DFT results

Pb₄SO₃ (#215); DFT-PBEsol; ΔH_f: -0.75 eV atom⁻¹